DFT results

compound & symmetry & system & theory & remark & result \\
\hline
F-43m InP containing 7.3×10²⁰ cm⁻³ of Be_In defects (3.7% of In sites) & - & periodic array of neutral dopants, at the undoped r2SCAN+rVV10 lattice, no spin-orbit coupling & r2SCAN meta-GGA & the same calculation in HSE06 missed its lab check & theoretical change in the band gap on doping (between the host-like band edges) 0.020 eV \\
RuO2⁺ formation from gas-phase RuO2Br (e⁻ + RuO2Br → RuO2⁺ + Br + 2e⁻) & - & - & ωB97M-V//ωB97X-D3(BJ) & not checked against measurements & thermochemical threshold energy at 0 K 12.52 eV \\
a-InGaZnO4 (cooling rate 3 K/ps) & - & Ga atom (neighbours O at 1.78, 1.81, 1.86 and 2.00 Å; nearest metal Ga at 2.76 Å; 3.74 Å from the defect) at an O vacancy (charge +2; the missing O was bonded to 2 In, 1 Ga and 1 Zn; nearest metals Zn at 2.0 Å, In at 2.4 Å, Ga at 2.6 Å, In at 2.8 Å and Zn at 3.2 Å) & HSE06 ΔSCF on r²SCAN geometries & not checked against measurements; a learned potential made the glass; without the cell's charged background, about 0.2 eV higher per unit of positive charge & core-level Ga 2p binding-energy shift (relative to its element's mean in the defect-free film) 0.39 eV \\
a single Cl adatom on bare AlN(10-10) & - & - & rev-vdW-DF2 & not checked against measurements & adsorption energy from the free atom (negative if bound) -3.012 eV \\
quartz (silicon dioxide) & #154 & Al_Si-F_i associate, charge +1, spin 1/2, about C1 symmetry, nucleus: O with 2 Si at 1.59 to 1.63 Å, 2.62 Å from the atom with the most spin & r²SCAN on HSE06 geometries & a lower, rearranged state exists; HSE06, which gave the structure, may spread the hole too far & quadrupole coupling eQVzz/h of ¹⁷O -4.94 MHz; net spin on the atom (in its Voronoi cell) 0.026 electrons \\
(010) 180° domain wall in orthorhombic Pca21 Hf0.5Zr0.5O2 & - & with the tetragonal pattern reversed and the polar layers in register, which is locally Pbca, cations ordered in planes that alternate along a & HSE06 on r²SCAN+rVV10 geometries & not checked against measurements & wall energy -9.3 mJ/m²; barrier for the whole wall to move one step (with oxygen staying in its cation tetrahedron) 508.6 mJ/m² \\
chlorine abstraction by the Si-terminated NiSi2(111) surface (SiClN(C(CH3)(NCH(CH3)2))(CH(CH3)2)* → SiN(C(CH3)(NCH(CH3)2))(CH(CH3)2)* + Cl*) & - & - & harmonic transition-state theory on r²SCAN+rVV10//rev-vdW-DF2 & the same calculation in rev-vdW-DF2 missed its lab check on barriers & log10 of the forward rate constant in s⁻¹ (200 °C) 6.1; log10 of the forward rate constant in s⁻¹ (300 °C) 7.3; log10 of the forward rate constant in s⁻¹ (400 °C) 8.1; log10 of the backward rate constant in s⁻¹ (300 °C, per site at unit coverages) 4.4 \\
OH-terminated a-MoO3 (4.1 OH/nm²) as a model for molybdenum native oxide & - & HfCl4 adsorbed on a full inhibitor layer of butanethiol (bound by BuSH + OH* → C4H9S* + H2O; 4.1 per nm²), less one molecule per cell,, 1.46 nm² cell & r²SCAN+rVV10 & one patch of a glass that a learned potential made & shortest distance from the molecule's Cl to the surface's H 1.98 Å; shortest distance from the molecule's Hf to an inhibitor's S 2.92 Å; shortest distance from the molecule's Hf to the surface's O 2.14 Å; height of the precursor's Hf above the undisturbed layer's top heavy atom -2.9 Å; net Bader charge of the adsorbed molecule -0.09 e \\